Calculated properties

monoclinic HfO2, Nb incorporated on the Hf sublattice neighboring La incorporated on the Hf sublattice, charge +1, spin 1/2, about C1 symmetry, nucleus: Hf with 7 O at 2.00 to 2.42 Å, 2.2 Å from the atom with the most spin | DD-PBE0 on HSE06 geometries (remark: the isotropic part lacks core polarization) | isotropic ¹⁷⁷Hf hyperfine coupling a: -23.9 MHz | axial ¹⁷⁷Hf hyperfine coupling b (A∥ = a + 2b): -1.00 MHz